Calculated properties

compound, symmetry, theory, formation energy from the elements [eV per atom]
ZrTaNb2, P4/mmm, PET-MAD-S 1.6 (machine-learned potential), 0.05